Simulation summary

[r2SCAN molecular dynamics] F/Mo(110) at a coverage of 3.6 atoms/nm², recoil ejection of Mo from the surface, kick along the outward normal to Mo, 10 Mo-Mo and 1 Mo-F bonds to the surface, 1.43 Å below the highest atom, 0.84 nm² cell at 0 K, one trajectory at 8.331 eV recoil: potential energy change at 14.27 fs = 1.14 eV, potential energy change at 26.73 fs = 2.29 eV, potential energy change at 43.61 fs = 3.38 eV, potential energy change at 62.63 fs = 4.69 eV, potential energy change at 82.24 fs = 5.41 eV, potential energy change at 108.39 fs = 6.45 eV